Calculated properties

[r2SCAN] MgAg4Au2 (space group P1, no. 1): minimum Mg–Au interatomic distance = 2.80 angstrom, minimum Ag–Ag interatomic distance = 2.84 angstrom, minimum Ag–Au interatomic distance = 2.86 angstrom, minimum Mg–Ag interatomic distance = 2.88 angstrom